{"compound": "TaTiSi2 (100)", "space_group": "No. 65", "system": "10.5 Å film", "method": "DFT-PBE", "N(E) within ~0.2 eV of E_F [states/eV per atom]": 0.629}
{"compound": "rock-salt ScN", "space_group": "Fm-3m", "system": "(001) surface, 11.2 Å film", "method": "PW91", "N(E) within ~0.2 eV of E_F [states/eV per atom]": 0.016}
{"compound": "Zr2NbN3 (10-10)", "space_group": "No. 164", "system": "11.0 Å film", "method": "DFT-PBEsol", "N(E) within ~0.2 eV of E_F [states/eV per atom]": 0.455}
{"compound": "HfTiSi4", "space_group": "Amm2", "method": "DFT-PBE", "N(E) within ~0.2 eV of E_F [states/eV per atom]": 0.223}
{"compound": "MnSb", "system": "(10-10) film, about 10 Å thick, with As for the outermost Sb", "method": "DFT-PBEsol", "N(E) within ~0.2 eV of E_F [states/eV per atom]": 0.624, "spin polarization near the Fermi level [%]": 6.03, "largest single-site spin moment (m_max) [μ_B]": 3.072}
{"compound": "L10 FePt (110)", "system": "11.4 Å film", "method": "DFT-PBE", "N(E) within ~0.2 eV of E_F [states/eV per atom]": 0.802, "largest single-site spin moment (m_max) [μ_B]": 3.120}
{"compound": "NbWS2Se2", "space_group": "No. 8", "system": "freestanding sheet, 2 layers", "method": "PBE+D3(BJ)", "N(E) within ~0.2 eV of E_F [states/eV per atom]": 0.534}
{"compound": "Ti2CrN3 (010)", "space_group": "No. 71", "system": "6.3 Å film", "method": "DFT-PBE", "N(E) within ~0.2 eV of E_F [states/eV per atom]": 0.366, "spin polarization near the Fermi level [%]": 12.13, "largest single-site spin moment (m_max) [μ_B]": 2.380}
{"compound": "CoN", "space_group": "F-43m", "system": "(110) surface, 7.5 Å film", "method": "vdW-DF-cx", "N(E) within ~0.2 eV of E_F [states/eV per atom]": 0.749}
{"compound": "CoNi2Al3 (10-10)", "space_group": "No. 164", "system": "7.0 Å film", "method": "DFT-PBEsol", "N(E) within ~0.2 eV of E_F [states/eV per atom]": 0.594}
{"compound": "pyrite-type PdSe2 (111)", "system": "3.6 Å film", "method": "DFT-PBE", "N(E) within ~0.2 eV of E_F [states/eV per atom]": 1.008}
{"compound": "PtCoGeSi", "space_group": "P4mm", "method": "DFT (LDA)", "remark": "doubtful", "N(E) within ~0.2 eV of E_F [states/eV per atom]": 0.550}